Calculated properties

Crystal	Symmetry	Case	Method	Remark	Surface energy per unit area [J/m^2]
spinel mercury chromium sulfide(111) surface	-	-	r2SCAN	-	0.86
ThNi5P2	Immm	(121) surface, no spin	PBEsol	-	1.68
ScAl3N4	Cm	(010) surface	r2SCAN	-	1.89
Ni4AlGe3	Cm	(31-2) surface, no spin	r2SCAN	-	1.56
RbPb2F5(013) surface	Immm	-	r²SCAN+rVV10	-	0.24
Ca4Al6O12S	I-43m	(321) surface	r2SCAN	may be polar	1.44
Lu2FeAl3(21-31) surface	R-3m	-	r2SCAN	-	1.59
LiZnSb	F-43m	(211) surface	r2SCAN	-	0.55
C15 LaOs2(331) surface	Fd-3m	-	r2SCAN	-	1.62
YPtCu(001) surface	Cmcm	-	r2SCAN	-	1.33
MgMn2S4	I41/amd	(103) surface	r2SCAN	-	0.50
Fe8Al	I4/mmm	(411) surface	r2SCAN	-	2.48
CrIn4(310) surface	Im-3m	-	r2SCAN	-	0.79
BaPd2Sb2(112) surface	P4/nmm	-	r2SCAN	-	0.63
Li3Ni4SbO8(10-1) surface	C2/m	-	r2SCAN	-	1.58
SrN2 (strontium diazenide)	I4/mmm	(310) face	r2SCAN	-	0.68